DFT results

With SOGGA, we obtain for a film with its surfaces parallel to the (001) planes of PdTiP (≈11-Å-thick layer with the outermost Ti substituted by V, indices in the ordered crystal's lattice basis) a magnetic moment of 0.2 μ_B/atom.

With HSE06, we obtain for PdPt2Ni2Co in #119 a magnetic moment of 0.8 μ_B/atom.